Simulation summary

According to optB86b-vdW, IrO2 [Pa-3] (at 5 GPa) has an average DOS within approximately ±0.4 eV of the Fermi level of 0.620 states/eV per atom.